First-principles data

Task: estimate the PET-OMat-S (machine-learned potential) result for Rb2PbCuBr6 (Fm-3m).
Answer: heat of formation -1.19 eV per atom